{"compound": "rhombohedral Zn3Cd4Te7", "space_group": "#160", "system": "thallium on the cadmium site (site 1 of 4), 1/12 substitution", "method": "DFT (r2SCAN)", "remark": "doubtful", "net spin magnetisation per cell [μ_B]": 0.333, "largest on-site spin moment [μ_B]": 0.059}
{"compound": "CsMgBr3", "space_group": "P63/mmc", "system": "neutral Mg vacancy, 30-atom cell", "method": "GAM", "remark": "doubtful: the moment doesn't fit the electron count, so bands are partly filled on this k-mesh", "net spin magnetisation per cell [μ_B]": 1.75, "largest on-site spin moment [μ_B]": 0.144}
{"compound": "monoclinic FeLiAs2O7", "space_group": "#5", "system": "silicon on the arsenic site, 1/6 substitution", "method": "DFT (r2SCAN)", "net spin magnetisation per cell [μ_B]": 14, "largest on-site spin moment [μ_B]": 4.117}
{"compound": "chalcopyrite AlCuSe2", "system": "tellurium on the aluminum site, with 10% tellurium", "method": "DFT-PBEsol", "net spin magnetisation per cell [μ_B]": 1, "largest on-site spin moment [μ_B]": 0.222}
{"compound": "Sc2BiSbTe6", "space_group": "Cm", "system": "neutral Sc vacancy (site 1 of 2), 30-atom cell", "method": "r2SCAN+D3(BJ)", "remark": "doubtful: the moment doesn't fit the electron count, so bands are partly filled on this k-mesh", "net spin magnetisation per cell [μ_B]": 2.778, "largest on-site spin moment [μ_B]": 0.461}
{"compound": "rhombohedral Zn4Mg3S2Se5", "space_group": "#160", "system": "arsenic on the sulfur site (next to 4 Zn), 1/6 substitution", "method": "GAM", "net spin magnetisation per cell [μ_B]": 1, "largest on-site spin moment [μ_B]": 0.258}
{"compound": "monoclinic AuNa3K2O4", "space_group": "#12", "system": "calcium on the potassium site, 1/6 substitution", "method": "DFT (LDA)", "remark": "doubtful: the moment doesn't fit the electron count, so bands are partly filled on this k-mesh", "net spin magnetisation per cell [μ_B]": 0.540, "largest on-site spin moment [μ_B]": 0.099}
{"compound": "orthorhombic V2Mg3O8", "space_group": "#64", "system": "phosphorus on the oxygen site (site 1 of 3), 1/16 substitution", "method": "DFT-PBEsol", "net spin magnetisation per cell [μ_B]": 1, "largest on-site spin moment [μ_B]": 0.353}
{"compound": "Mg2CdZn2O5", "space_group": "I-4m2", "system": "Au substituting for Mg, 1 in 10", "method": "r2SCAN+D3(BJ)", "net spin magnetisation per cell [μ_B]": 1, "largest on-site spin moment [μ_B]": 0.211}
{"compound": "L10 NiCu", "space_group": "P4/mmm", "system": "Co substituting for Ni, 1 in 16", "method": "DFT-PBEsol", "remark": "doubtful: two programs disagree under PBEsol", "net spin magnetisation per cell [μ_B]": 4.07}
{"compound": "two-layer pseudowollastonite (CaSiO3)", "space_group": "#15", "system": "indium on the calcium site (site 2 of 2), 1/6 substitution", "method": "DFT (r2SCAN)", "net spin magnetisation per cell [μ_B]": 1}
{"compound": "4H-SnS2", "space_group": "#186", "system": "molybdenum on the tin site, 1/8 substitution", "method": "DFT (LDA)", "remark": "doubtful", "net spin magnetisation per cell [μ_B]": 0.465, "largest on-site spin moment [μ_B]": 0.300}
{"compound": "B4 MgSe", "system": "carbon on the selenium site, 1/24 substitution", "method": "DFT (r2SCAN)", "net spin magnetisation per cell [μ_B]": 2}
{"compound": "trigonal SnTiZrS6", "space_group": "#156", "system": "neutral hydrogen interstitial, cell size N_atoms = 36", "method": "HSE06+D3(BJ)", "remark": "doubtful", "net spin magnetisation per cell [μ_B]": 0.500, "largest on-site spin moment [μ_B]": 0.093}
{"compound": "3R-AlCuO2", "system": "iron on the copper site, with 25% iron", "method": "r2SCAN+rVV10", "net spin magnetisation per cell [μ_B]": 3, "largest on-site spin moment [μ_B]": 2.776}
{"compound": "rock-salt ScN", "space_group": "Fm-3m", "system": "Re substituting for Sc, 6.25% Re", "method": "HISS", "net spin magnetisation per cell [μ_B]": 2, "largest on-site spin moment [μ_B]": 1.502}